When chlorine diffusion along the CSL heterointerface of Cu(111) and β-phase Si₃N₄(0001) (9:1 supercell match, relative rotation 0°, with the strain (-0.3% and -0.3%) applied to Si₃N₄) is calculated with RPBE (remark: the same calculation in r2SCAN missed its lab check; an idealized interface), the energy of the substitutional Cl above the most stable state of Cl there is 0.12 eV, the energy of the pair of substitutional Cl and a vacancy on Cu sites above the most stable state of Cl there is 0.00 eV and the energy of the Cl interstitial or interstitialcy above the most stable state of Cl there is 0.37 eV. We ran r2SCAN on Cl interface diffusion at the Rh(111) ∥ α-quartz SiO₂(0001) CSL interface (O-terminated) (13:4 supercell match, relative rotation 13.9°, with the strain (-1.5% and -1.5%) applied to SiO₂) (remark: this method missed its lab check; an idealized interface) and found that its energy of the substitutional Cl above the most stable state of Cl there is 0.33 eV. We ran RPBE on Cl transport along the Σ5 (001) twist grain boundary in fcc Rh (remark: the same calculation in r2SCAN missed its lab check) and found that its energy of the substitutional Cl above the most stable state of Cl there is 0.00 eV and its energy of the pair of substitutional Cl and a vacancy on Rh sites above the most stable state of Cl there is 0.18 eV.